Simulation summary

When Li7BaZn (Pmm2, orthorhombic) is calculated with r2SCAN, the density is 1.88 g/cm³ and the cohesive energy is 1.63 eV/atom.
We ran r2SCAN on SrNi2Si (Pmmn, orthorhombic) and found that its density is 5.28 g/cm³, its energy above competing phases is -51 meV/atom, its cohesive energy is 4.45 eV/atom and its states at Fermi level is 0.33 per eV per atom.
When CuZnTlP4 (F222, orthorhombic) is calculated with r2SCAN+rVV10, the density is 5.77 g/cm³, the cohesive energy is 3.30 eV/atom and the states at Fermi level is 0.136 per eV per atom.
When K3Ti2O4F3 (Fmm2, orthorhombic) is calculated with r2SCAN+rVV10, the density is 3.43 g/cm³, the energy above competing phases is 51 meV/atom and the cohesive energy is 5.36 eV/atom.
When SrMg2Cd2 (I4/mmm) is calculated with PBEsol, the density is 4.52 g/cm³ and the states at Fermi level is 0.57 per eV per atom.
When AuCu3-type ThSn3 (no spin) is calculated with r2SCAN+rVV10, the density is 9.28 g/cm³, the cohesive energy is 4.66 eV/atom and the states at Fermi level is 0.676 per eV per atom. When ThSn3 (L12, Pm-3m) is measured, the density is 9.3 g/cm³ (298 K, X-ray powder diffraction).
We ran r2SCAN+rVV10 on Rb6K2O (I4/mmm) and found that its density is 1.65 g/cm³ and its cohesive energy is 1.45 eV/atom.
We ran r2SCAN on lithium antimonate (LiSbO3) (R3c, rhombohedral) and found that its density is 5.74 g/cm³, its energy above competing phases is 20 meV/atom and its cohesive energy is 4.36 eV/atom.
When Ru2ZnB (Amm2, orthorhombic) is calculated with r2SCAN, the density is 9.84 g/cm³, the energy above competing phases is 80 meV/atom, the cohesive energy is 5.22 eV/atom and the states at Fermi level is 0.43 per eV per atom.
We ran r2SCAN+rVV10 on CsTaSeF4 (Ama2, orthorhombic) and found that its density is 4.89 g/cm³, its energy above competing phases is 96 meV/atom and its cohesive energy is 5.09 eV/atom.
When Li2HfWO6 (R3, rhombohedral) is calculated with r2SCAN, the density is 7.38 g/cm³, the energy above competing phases is 41 meV/atom and the cohesive energy is 6.25 eV/atom.
When α-PbO2-type zinc difluoride is calculated with r2SCAN, the density is 5.05 g/cm³, the energy above competing phases is -2556 meV/atom and the cohesive energy is 3.66 eV/atom. When ZnF2 (P42/mnm) is measured, the cohesive energy is 244.8 kcal/mol (experimental atomization energy per formula unit). When ZnF2 (tetragonal, P42/mnm) is measured, the density is 4.9 g/cm³.
When CaSc3O4 (Pm-3m) is calculated with r2SCAN, the density is 4.29 g/cm³, the energy above competing phases is 150 meV/atom, the cohesive energy is 6.27 eV/atom and the states at Fermi level is 0.35 per eV per atom.
When InGa2Se3 (C2/m, monoclinic) is calculated with r2SCAN+rVV10, the density is 5.16 g/cm³, the energy above competing phases is 18 meV/atom and the cohesive energy is 3.45 eV/atom.
When Li2SeCl6 (P-31m, trigonal) is calculated with r2SCAN+rVV10, the density is 2.74 g/cm³, the energy above competing phases is 95 meV/atom and the cohesive energy is 2.68 eV/atom.
We ran r2SCAN on BaMgTa2O6 (Fm-3m, cubic) and found that its density is 7.83 g/cm³, its energy above competing phases is 344 meV/atom, its cohesive energy is 6.43 eV/atom and its states at Fermi level is 0.27 per eV per atom.
When rhombohedral LaGaO3 (R-3c) is calculated with r2SCAN, the density is 7.23 g/cm³, the energy above competing phases is -15 meV/atom and the cohesive energy is 6.02 eV/atom. As measured, LaGaO3 (perovskite, Pnma) has a density of 7.208 g/cm³ (from unit-cell volume).
When CsSn(CO3)F (Cm, monoclinic) is calculated with r2SCAN, the density is 4.02 g/cm³, the energy above competing phases is 63 meV/atom and the cohesive energy is 4.88 eV/atom.
We ran r2SCAN+U on lithium hexafluoroferrate(III) (Li3FeF6) (R3, rhombohedral) and found that its density is 3.22 g/cm³ and its energy above competing phases is -8 meV/atom.
We ran r2SCAN on K2CoH5 (Immm) and found that its density is 2.12 g/cm³ and its cohesive energy is 2.39 eV/atom.
We ran r2SCAN on ZrV2H3 (Cc) and found that its density is 5.69 g/cm³, its energy above competing phases is 53 meV/atom, its cohesive energy is 4.03 eV/atom and its states at Fermi level is 0.43 per eV per atom.
When ReOsB4 (P-6m2, hexagonal) is calculated with r2SCAN, the density is 12.87 g/cm³, the energy above competing phases is -25 meV/atom, the cohesive energy is 7.11 eV/atom and the states at Fermi level is 0.14 per eV per atom.
When Th2TcN3 (Immm, orthorhombic) is calculated with r2SCAN, the density is 11.20 g/cm³, the energy above competing phases is 8 meV/atom, the cohesive energy is 6.89 eV/atom and the states at Fermi level is 0.15 per eV per atom.
We ran r2SCAN on LiBF4 (Pna21) and found that its density is 2.45 g/cm³ and its cohesive energy is 5.06 eV/atom. Measurements on LiBF4 (orthorhombic) find a density of 1.967 g/cm³.